crystal & space group & case & functional & remark & highest optical phonon frequency at Γ [cm⁻¹] \\
\hline
YGa₃N₄ & Pm & using the InGa₃N₄ cell parameters & DFT-PBE & without LO-TO splitting & 710 \\